{"compound": "WN (tungsten mononitride)", "space_group": "Pm-3m, cubic", "system": "platinum atom occupying a nitrogen lattice site", "method": "RPBE on r2SCAN geometries", "remark": "not checked against measurements", "solution energy of Pt relative to bulk Pt and N2 [eV]": 3.66}
{"compound": "V_Ga close to the interface of Al2O3 on the Ga-terminated (001) face of GaAs", "system": "3.2 Å into the GaAs from interface 1, the upper cation-terminated (001) face of GaAs against Al2O3, site bonded to 4 As", "method": "HSE06", "remark": "one site in one model; includes a wider rearrangement of the stack; the defect moves or rebonds away from this site; not converged with the cell's size; this method missed its lab check", "E(+1/-3) − E_V, with E_V of amorphous Al2O3 [eV]": 3.75, "(+1/-3) charge transition level below the CBM of amorphous Al2O3 [eV]": 1.69}
{"compound": "a 3-atom Zn cluster on a free monolayer of MoS2, with one top S in 16 missing", "system": "unreacted with the surface", "method": "r2SCAN+rVV10", "remark": "this method missed its lab check; only one of the forms has an atom in the vacancy; the flat form isn't level", "energy of the heaped or upright form relative to the flat-lying form [eV]": -1.25}
{"compound": "AlSb (space group F-43m) doped with 2.7×10²⁰ cm⁻³ Te occupying 1.56% of the Sb sublattice", "system": "ordered neutral dopants, r2SCAN+rVV10 lattice parameters of the pristine host, spin-orbit coupling neglected", "method": "LAK on r2SCAN geometries", "remark": "not checked against measurements", "free-electron count per dopant": 1}
{"compound": "bare Ir(111)", "system": "band of the rock of CH3 bonded to N (the highest in wavenumber of 3 such; one mode per cell) at the reacting site after the step SiMe3* → SiMe2* + Me* (earlier: SiMe3(NMe2) dissociates at its bond to NMe2), 1.0 nm² cell", "method": "r2SCAN+rVV10", "remark": "such values missed their lab check in r2SCAN+rVV10; the product may have lower forms", "harmonic frequency ω [cm⁻¹]": 1192, "harmonic wavenumber ν̃ of the deuterated analogue (D instead of H) [cm⁻¹]": 1049}
{"compound": "adsorbate-free Cu (100) facet", "system": "O atom (bonded to H and C) of intact adsorbed acetic acid, adsorbed at an areal density of 0.99/nm²", "method": "RPBE ΔSCF on r2SCAN+rVV10 geometries", "remark": "not checked against measurements", "O 1s CLS with the bare substrate's work function added, vs. gaseous AcOH (O site bonded to H and C) [eV]": -2.06}
{"compound": "α-cristobalite SiO2(101) with 4.9 single silanols per nm²", "system": "band of the C-C stretch of CH3 bonded to C (one mode per cell) at the reacting site after the step O-SiMe3* + AlMe2(OiPr) → O-AlMe(OiPr)* + SiMe4 (earlier: SiMe3(NMe2) binds at O-H and loses NMe2 as HNMe2), 1.6 nm² cell", "method": "rev-vdW-DF2", "remark": "not checked against measurements; the product may have lower forms", "IR intensity per cell from the dynamic dipole normal to the surface [km/mol]": 0.2}
{"compound": "surface reaction HN(CH3)2_ads → N(CH3)2_ads + H_ads on CoSi2(110), Co/Si termination", "method": "rev-vdW-DF2", "remark": "this method missed its lab check", "intrinsic activation energy of the surface step, from the adsorbed reactant [eV]": 1.07, "apparent activation barrier, referenced to the gas-phase reactant [eV]": -0.18}
{"compound": "bare AlN(10-10)", "system": "Ta atom (bonded to 5 Cl, and to 2 N of the surface) of intact adsorbed TaCl5, coverage 1.08 per nm²", "method": "r2SCAN ΔSCF on r2SCAN+rVV10 geometries", "remark": "not checked against measurements; partly dissociated, with a bond stretched by over 18%; at best metastable, as a reacted form is lower; less sure, as electrons probably drifted into a level that the hole pulls down; less sure for a transition metal in a compound", "shift in Ta 4f7/2 core ionisation energy relative to tantalum attached to 5 Cl in TaCl5 gas [eV]": -2.46, "final-state component ΔE_final of the Ta 4f7/2 shift from Ta bonded to 5 Cl in TaCl5 gas [eV]": -1.77}
{"compound": "GaP (F-43m) with O on 6.25% of the P sites (1.5×10²¹ cm⁻³)", "system": "periodic array of neutral dopants, at the undoped r2SCAN lattice, no spin-orbit coupling", "method": "HSE06 on r2SCAN geometries", "remark": "not checked against measurements", "conduction band energy at the L point with respect to the CBM in the pristine host [eV]": 0.238, "Γ-valley energy relative to the conduction band minimum in the undoped host [eV]": 0.505}
{"compound": "clean (10-10) surface of GaN", "system": "surface Ga atom (bonded to 3 N, and to Co of the adsorbate; 0.1 Å above the adsorbate-free surface's top heavy atom) beside intact adsorbed CoCp(CO)2, adsorbed at an areal density of 1.01/nm²", "method": "HSE06 ΔSCF on r2SCAN+rVV10 geometries", "remark": "its lab check passed, but had no case like this; its calibration, in a metal, may not carry over", "Ga 2p3/2 core-level binding energy (CLBE, from the surface's pre-adsorption vacuum level, aligned to one measured peak) [eV]": 1122.05}
{"compound": "bare (0001)-oriented Ru", "system": "band of the C-O stretch of CO bonded to Ni (one mode per cell) at the reacting site after the step Ni(CO)4 → Ni(CO)3* + CO*, cell covering 1.0 square nanometres", "method": "r2SCAN+rVV10", "remark": "not checked against measurements; the product may have lower forms", "IR intensity per cell from the dynamic dipole normal to the surface [km/mol]": 350}
{"compound": "reaction Al(CH3CH(CH2)CH3)2(EtCp)* → Al(CH3CH(CH2)CH3)(EtCp)* + CH3CH(CH2)CH3* on Al-terminated NiAl(100)", "method": "r2SCAN+rVV10//rev-vdW-DF2", "remark": "the same calculation in rev-vdW-DF2 missed its lab check; a bond is so stretched that an adsorbate may be little more than its pieces; an adsorbate's ring lies on the surface, and has nearly left its metal; no saddle was found on the path", "proposed-path barrier height above the adsorbed initial state [eV]": 0.06}
{"compound": "one P atom on free-standing pristine monolayer 1H-WS2", "method": "RPBE-D3(0) on r2SCAN+rVV10 geometries", "remark": "r2SCAN+rVV10 missed the one such barrier measured; partly strain, at r2SCAN+rVV10's lattice constant", "E(TS) − E(sheet) − E(free atom) for passage through the sheet [eV]": 3.43}
{"compound": "non-crystalline In–Ga–Zn oxide with [In]:[Ga]:[Zn] = 10:1:1", "system": "In atom (bonded to 6 O; to 5 O without the defect; 3.76 Å from the defect) at interstitial H (charge -1; as H on metal; nearest metals Zn at 1.8 Å, In at 1.9 Å, In at 2.9 Å, In at 3.3 Å and In at 3.4 Å)", "method": "HSE06 on r2SCAN geometries", "remark": "such values missed their lab check, which had only other elements; a learned potential made the glass; the structure isn't a minimum in HSE06; usually not the lowest form at this charge", "quadrupole coupling constant C_Q of ¹¹⁵In [MHz]": 182}
{"compound": "diamond(111), with one H on each top C atom, after replacing 13.7 H per nm² by Cl", "system": "simulation cell with a 0.88 nm² cross-section parallel to the surface", "method": "r2SCAN+rVV10", "remark": "this coverage is unstable against its neighbours, or a lower structure was missed", "⟨q_Bader⟩ before modification, surface C sites taking up 1 added Cl [e]": 0.02, "avg. Bader partial charge, surface C carrying 1 added Cl, after modification [e]": 0.12, "starting mean length of the surviving C–C back bonds at surface C to which 1 added Cl will be bonded [angstrom]": 1.532, "average length of the unbroken C–C back bonds after surface modification, for surface C atoms with 1 added Cl attached [angstrom]": 1.541}
{"compound": "bare monoclinic ZrO2(-111)", "system": "C atom (bonded to 3 H and N; C-N 1.46 Å; one of 7 alike) of intact adsorbed Ti(NMe2)4, coverage 0.75 per nm²", "method": "HSE06 ΔSCF on r2SCAN+rVV10 geometries", "remark": "not checked against measurements", "C 1s core-level shift vs. C bonded to 3 H and N in gas-phase Ti(NMe2)4, averaged over 8 such atoms [eV]": -0.52}
{"compound": "Si2CN4 (silicon carbodiimide nitride)", "space_group": "Aea2, orthorhombic", "system": "yttrium atom occupying a silicon lattice site", "method": "r2SCAN", "number of unpaired electrons in the +3 charge state": 0.0, "number of unpaired electrons in the 0 charge state": 1, "number of unpaired electrons in the -1 charge state": 0.0}
{"compound": "a Si vacancy near the interface of Al2O3 on Si(001)", "system": "8.6 Å into the Si from interface 2, the lower (001) face of Si against Al2O3, at a site bonded to 4 Si", "method": "r2SCAN", "remark": "one site in one model; a broken-symmetry spin state; the same calculation in HSE06 missed its lab check", "energy of the +1/0 charge transition level above the valence-band maximum of silicon [eV]": 0.04, "energy of the 0/-1 charge transition level above the valence-band maximum of silicon [eV]": 0.48}
{"compound": "bare (110) surface of RuAl", "system": "ordered monolayer of the alkyne C10H18 (R-C≡CH → RCC* + ½ H2, R = octyl), coverage 3.19 molecules nm⁻², 2 per surface cell", "method": "rev-vdW-DF2", "remark": "this kind of calculation missed its lab check; r2SCAN+rVV10's magnetism here may be an artefact; such tilts were far too large", "average angle between the molecular tails and the surface normal [deg]": 58}
{"compound": "NbAl3 (niobium trialuminide)", "space_group": "I4/mmm, tetragonal", "system": "D0₂₂-type, tensile strain along [100] with all other stress components relaxed", "method": "r2SCAN", "remark": "this method missed its lab check; in r2SCAN an instability sets in before the peak", "ideal tensile strength (ITS, first local maximum in true stress) [GPa]": 24.8, "ideal strength to Young's modulus ratio": 0.110}
{"compound": "single Cu adatom at a close-packed step of V(110)", "method": "transition-state theory on RPBE with PBEsol's prefactor", "remark": "the same calculation in r2SCAN+rVV10 missed its lab check on barriers; the program warned about an electronic state; the prefactor is assumed, and may be tenfold off", "per-path rate constant for interlayer exchange down the step at 25 °C [s⁻¹]": 18000, "per-path rate constant for interlayer exchange down the step at 100 °C [s⁻¹]": 720000, "per-path rate constant for interlayer exchange down the step at 250 °C [s⁻¹]": 4.7e+07, "per-path rate constant for interlayer exchange down the step at 400 °C [s⁻¹]": 4.8e+08}
{"compound": "HfZrO4", "space_group": "Pc", "system": "Y on Hf's site next to interstitial H, polar orthorhombic phase, Hf and Zr in alternate (001) planes, charge -1, spin 1/2, about C1 symmetry, nucleus: O with 2 Zr at 2.11 to 2.30 Å and 2 Hf at 2.13 to 2.20 Å, 2.3 Å from the atom with the most spin", "method": "r2SCAN on HSE06 geometries", "remark": "this charge is never the stable one; in a test radical the isotropic part was over 25% off the all-electron value", "¹⁷O A_iso [MHz]": -11.4, "anisotropic ¹⁷O hyperfine coupling constant b (A∥ = a + 2b) [MHz]": -3.30}
{"compound": "non-crystalline In–Ga–Zn oxide with [In]:[Ga]:[Zn] = 3:1:1", "system": "Zn atom (bonded to 4 O; 3.06 Å from the defect) at an O vacancy with one H 3.6 Å away (charge -1; as H on metal; the missing O was bonded to 3 In; the metals nearest to the vacant site are Ga at 1.7 Å, In at 1.7 Å, In at 2.3 Å, In at 3.1 Å and In at 3.1 Å)", "method": "HSE06 on r2SCAN geometries", "remark": "such values missed their lab check; a learned potential made the glass; it may ionize in a larger cell; metals trap two of the electrons, and in HSE06 such forms are almost never as stable as charge +1", "⁶⁷Zn quadrupole coupling C_Q (eQV_zz/h) [MHz]": 17.4}
{"compound": "HfSiO4", "space_group": "I41/amd", "system": "Si on Hf's site next to Si on Hf's site, charge +1, spin 1/2, about C1 symmetry, nucleus: Si with 4 O at 1.59 to 1.68 Å, part of the defect, 3.97 Å from the atom with the most spin", "method": "r2SCAN on HSE06 geometries", "remark": "the isotropic part lacks core polarization", "²⁹Si a_iso [MHz]": 0.02, "b(²⁹Si) (A∥ = a + 2b) [MHz]": -0.20}
{"compound": "cleavage of the Si–Si bond in the Si cluster model Si(SiH3)(OH)2-SiH3 by HF in water", "system": "with 6 extra explicit water molecules and 1 M etchant, via an associative route other than the lowest route identified", "method": "ωB97M-V/C-PCM//B3LYP-D4", "remark": "this method missed its lab check", "activation free energy at 25 °C (largest rise from the reactants or any earlier minimum) [kJ/mol]": 77.3}
{"compound": "wurtzite-type ZnS with cadmium substituted on 50% of the cation sites", "system": "fully relaxed, single Zn24Cd24S48 SQS, single domain", "method": "r2SCAN", "remark": "not checked against measurements", "thin-film piezoelectric coefficient d33,f along c, substrate-clamped [pm/V]": 2.87}
{"compound": "bare TiN(100)", "system": "one impact of a neutral 50 eV Ar atom, incident at 55° from the normal, on a line that passes 1.00 Å from N at the top and 0.68 Å from Ti 0.2 Å below the top, slab at 0 K, at the moment of the greatest force on the projectile", "method": "PBEsol on r2SCAN geometries", "remark": "not checked against measurements; one trajectory, not a mean", "potential energy V (zero for the slab at rest with the projectile far away) [eV]": 17.20}
{"compound": "gaseous V(NtBu)H3", "system": "name: (tert-butylimido)trihydridovanadium", "method": "r2SCAN-D4//ωB97X-D3(BJ)", "remark": "not checked against measurements; the double hybrid and the other functionals disagree", "vertical IP [eV]": 9.77}
{"compound": "amorphous In-Ga-Zn oxide (In:Ga:Zn = 2:3:1)", "system": "Ga atom (with a share of the trapped electrons; neighbours O at 1.88, 1.90 and 1.91 Å; nearest metal Ga at 2.38 Å; 2.33 Å from the defect) at interstitial H (charge -1; as a hydroxyl; nearest metals Ga at 2.1 Å, Ga at 2.3 Å, In at 2.4 Å, Zn at 2.7 Å and Zn at 3.2 Å)", "method": "r2SCAN ΔSCF", "remark": "not checked against measurements; a learned potential made the glass; the structure isn't a minimum in HSE06; metals trap two of the electrons, and in HSE06 such forms are almost never as stable as charge +1; without the cell's charged background, about 0.2 eV higher per unit of positive charge", "E_B(Ga 2p) − ⟨E_B(Ga 2p, defect-free film)⟩ [eV]": -0.83}
{"compound": "gaseous Y(iPr)Cl2", "system": "name: dichloro(isopropyl)yttrium", "method": "G0W0@ωB97X-D3(BJ)//ωB97X-D3(BJ)", "remark": "not checked against measurements", "binding energy of the occupied level numbered 7 from the HOMO, degenerate sets counted once [eV]": 13.0, "binding energy of the occupied level numbered 8 from the HOMO, degenerate sets counted once [eV]": 14.6, "binding energy of the occupied level numbered 9 from the HOMO, degenerate sets counted once [eV]": 14.9, "binding energy of the occupied level numbered 10 from the HOMO, degenerate sets counted once [eV]": 15.6, "binding energy of the occupied level numbered 11 from the HOMO, degenerate sets counted once [eV]": 16.1, "binding energy of the occupied level numbered 12 from the HOMO, degenerate sets counted once [eV]": 19.3}
{"compound": "4H-silicon carbide", "space_group": "P6_3mc, hexagonal", "system": "magnesium atom occupying a silicon lattice site next to a boron atom occupying a silicon lattice site, 4H polytype, charge 0, spin 3/2, on the quasi-cubic site of Si and the quasi-cubic site of Si, about C1 symmetry, nucleus: B with 4 C at 1.67 to 1.77 Å, part of the defect, 1.67 Å from the atom with the most spin", "method": "DD-PBE0 on HSE06 geometries", "remark": "the ground state is unsure; the sign means little, as η is near 1", "C_Q(¹¹B) [MHz]": 0.40}